DFT results

At the r²SCAN+rVV10 level, Ac4Sb3Br in Pm-3m shows a theoretical bandgap of 0.00 eV.
At the HSE06 level, LiScIn2Br6 in Fm-3m shows a theoretical bandgap of 3.96 eV.
At the r²SCAN+rVV10 level, RbBaBiBr2 in P4/nmm shows a theoretical bandgap of 0.00 eV.
According to HSE06, Tl4(HAsO4)2·H2O in C2 has a theoretical bandgap of 3.87 eV.
According to HSE06, AuAgI2 in I-42d has a theoretical bandgap of 1.52 eV.
According to r2SCAN, strontium metatantalate (SrTa2O6) in P-31m has a theoretical bandgap of 4.95 eV. Measurements on SrTa2O6 (orthorhombic, Pnma) find a band gap of 4.4 eV.
At the HSE06+D3 level, MgSnSb2Br4 in P3m1 shows a theoretical bandgap of 1.49 eV.
At the evGW0 level, Cs2TeSe4 in Cmcm shows a theoretical bandgap of 2.20 eV.
According to r2SCAN, Ca3MgHg4 in Im-3m has a theoretical bandgap of 0.00 eV.
At the HSE06 level, Sn2RbIBr4 in I4/mcm shows a theoretical bandgap of 2.42 eV.
At the HSE06 level, Al2CO in Pna21 shows a theoretical bandgap of 3.93 eV.
According to HSE06, AlB2P3O12 in C2 has a theoretical bandgap of 8.62 eV.
According to r2SCAN, MoNbTi6 in R-3m has a theoretical bandgap of 0.00 eV.
According to HSE06, KLiSe in P4/nmm has a theoretical bandgap of 3.53 eV.
At the r2SCAN level, Bi2Pd3S2 in C2/m shows a theoretical bandgap of 0.00 eV.
According to r2SCAN, silver cobalticyanide (Ag3Co(CN)6) in P-31m has a theoretical bandgap of 3.49 eV.
At the r2SCAN level, NH4In2Br3 in P2 shows a theoretical bandgap of 2.39 eV.
At the HSE06 level, MgPb2O5 in Cmcm shows a theoretical bandgap of 1.55 eV.
According to HSE06, zinc orthoperiodate (Zn5I2O12) in R-3 has a theoretical bandgap of 2.57 eV.
According to HSE06, Ti9Zr5S28 in C2/m has a theoretical bandgap of 1.00 eV.
According to r2SCAN, CdPb2TeO6 in R-3 has a theoretical bandgap of 2.55 eV.
According to DD-RSH-CAM with spin-orbit coupling, ZnAlSbSe in Pmn21 has a theoretical bandgap of 1.77 eV.
At the HSE06 level, HgICl in Pmc21 shows a theoretical bandgap of 2.25 eV.
According to DD-r²SCANH with spin-orbit coupling, Rh4InLiO8 in F-43m has a theoretical bandgap of 2.28 eV.